{"compound": "Rh2PdAl", "space_group": "P4/mmm", "method": "GGA-PBEsol", "θD from the mean sound velocity [K]": 404.2}
{"compound": "CaY2GeO6", "space_group": "R-3", "method": "GGA-PBEsol", "θD from the mean sound velocity [K]": 504.7}
{"compound": "Ni3S", "space_group": "Cmcm", "method": "r²SCAN", "θD from the mean sound velocity [K]": 406.3}
{"compound": "ordered Cd0.75Mg0.25S0.25Te0.75", "space_group": "P3m1", "method": "GGA-PBEsol", "θD from the mean sound velocity [K]": 169.2}
{"compound": "CsK3S2", "space_group": "P-4m2", "method": "GGA-PBEsol", "θD from the mean sound velocity [K]": 175.6}
{"compound": "GeSn10C", "space_group": "P3m1", "method": "GGA-PBEsol", "θD from the mean sound velocity [K]": 198.2}
{"compound": "Ag2SiTe3", "space_group": "P21/c", "method": "GGA-PBEsol", "θD from the mean sound velocity [K]": 159.3}
{"compound": "RhPt2Sn", "space_group": "P4/mmm", "method": "GGA-PBEsol", "θD from the mean sound velocity [K]": 323.1}
{"compound": "Ca4TeSI2", "space_group": "P2/m", "method": "GGA-PBEsol", "θD from the mean sound velocity [K]": 242.9}
{"compound": "Y2GeS", "space_group": "R-3m", "method": "HSE06", "θD from the mean sound velocity [K]": 353.2}
{"compound": "ordered Mg0.2Cd0.2Zn0.6Te", "space_group": "R3m", "method": "GGA-PBEsol", "θD from the mean sound velocity [K]": 194.9}
{"compound": "MgCd4Hg3S8", "space_group": "P3m1", "method": "GGA-PBEsol", "θD from the mean sound velocity [K]": 198.8}
{"compound": "HfZnNiAl", "space_group": "F-43m", "method": "GGA-PBEsol", "θD from the mean sound velocity [K]": 312.9}
{"compound": "TiRh5", "space_group": "Cmmm", "method": "GGA-PBEsol", "θD from the mean sound velocity [K]": 501.4}
{"compound": "NaAg4Cl5", "space_group": "I4/mmm", "method": "GGA-PBEsol", "θD from the mean sound velocity [K]": 168.1}
{"compound": "Al3PAs2", "space_group": "Cmc2_1", "method": "PET-OMat-S (machine-learned potential)", "θD from the mean sound velocity [K]": 424.1}
{"compound": "Cs4H4TeSSe2", "space_group": "Cm", "method": "SevenNet-0+D3(BJ) (machine-learned potential)", "θD from the mean sound velocity [K]": 116.5}
{"compound": "CaHgBr2", "space_group": "R-3m", "method": "LDA", "θD from the mean sound velocity [K]": 128.9}
{"compound": "Pd2P4SO11", "space_group": "P2", "method": "MACE-MPA-0 (machine-learned potential)", "θD from the mean sound velocity [K]": 350.4}
{"compound": "ordered RbNa0.5Li0.5Se", "space_group": "P-4m2", "method": "GGA-PBEsol", "θD from the mean sound velocity [K]": 200.0}
{"compound": "Y4FeRuNi2", "space_group": "I4/mmm", "method": "HSE06", "θD from the mean sound velocity [K]": 352.6}
{"compound": "CaMgAu2", "space_group": "P4/mmm", "method": "HISS", "θD from the mean sound velocity [K]": 202.8}
{"compound": "ordered Cd0.75Zn0.25Te", "space_group": "Pmm2", "method": "MACE-MPA-0 (machine-learned potential)", "θD from the mean sound velocity [K]": 161.3}
{"compound": "CsKRbLaI6", "space_group": "R3", "method": "LDA", "θD from the mean sound velocity [K]": 73.54}